Formula & Space group & Theory & Remark & Bulk modulus [GPa] \\
\hline
hexagonal Y₃TiB₈ & P6/mmm & DFT-PBEsol & - & 184 \\
orthorhombic Mo₂Ru₃Ag₂Rh & Amm2 & DFT-PBEsol & - & 248 \\
tetragonal VGeBi & I4mm & N12 & - & 90 \\
rhombohedral NaVCl₆ & R3̄ & PET-OMAD-S (machine-learned potential) & - & 7 \\
triclinic Bi₂In₂SO₅ & P1 & DFT-PBEsol & - & 86 \\
tetragonal Nb₇Ir & I4/mmm & DFT-PBEsol & - & 210 \\
Mg4STe2Se & Pm & LDA+SOC & - & 45 \\
rhombohedral Ti₂Pd₂GeSi & R3m & DFT-PBEsol & - & 154 \\
monoclinic TaBiO₅ & C2/c & PET-OMat-S (machine-learned potential) & - & 36 \\
K2BaO2 & P-3m1 & BEEF-vdW & - & 21 \\
rhombohedral GaInSSe & R3m & MACE-MPA-0 (machine-learned potential) & doubtful: it relaxed to a cell whose proportions differ from the given one's by over 8% & 28 \\
cubic MgHfCu₄ & F4̄3m & optPBE-vdW & - & 116 \\
rhombohedral ScSiSe₃ & R3̄ & HSE06+D3(BJ) & - & 39 \\
rhombohedral Ga₃VO₇ & R3m & DFT-PBEsol & - & 142 \\
hexagonal SrAl₂Bi₂ & P6₃/mmc & PET-OMAD-S (machine-learned potential) & - & 38 \\
rhombohedral NaLaTi₂O₆ & R3 & DFT-HSE06 & - & 145 \\
trigonal Ti₃VC₂Sn₂ & P3m1 & DFT-PBEsol & - & 152 \\
rhombohedral In₄BP₂As₃ & R3m & DFT-PBEsol & - & 66 \\
tetragonal AgSc₂In & P4/mmm & PET-OMat-S (machine-learned potential) & - & 72 \\
cubic ZnPdP & F4̄3m & DFT-PBEsol & - & 126 \\
monoclinic Rb₂YScSe₃S & Pm & DFT-PBEsol & - & 43 \\
monoclinic Hg₃Zn₃Se₄Te₂ & Cm & DFT-PBEsol & - & 52 \\
Y3InN & Pm-3m & DFT-PBEsol & - & 94 \\
trigonal Sc₃InAl₂N₆ & P3̄m1 & PET-OMAD-S (machine-learned potential) & - & 217 \\
AuIn2SnBi & P3m1 & DFT-PBEsol & - & 56 \\
Y6TeS12 & R-3 & DFT-r2SCAN & - & 69 \\
cubic PdIn₂ & Fm3̄m & DFT (LDA) & - & 103 \\
tetragonal YPd₆Ga & P4/mmm & MACE-MPA-0 (machine-learned potential) & - & 132 \\
TaZrCrRu & P4mm & MACE-MPA-0 (machine-learned potential) & - & 188 \\
Ga2Te2BrI & Cm & PET-OMat-S+D3(BJ) (machine-learned potential) & - & 14 \\
rhombohedral CsK₂Ag₃Sb₂ & R3̄m & PET-OMat-S+D3(BJ) (machine-learned potential) & - & 20 \\
cubic TiNi₂Pb & Fm3̄m & DFT-HSE06 & - & 159 \\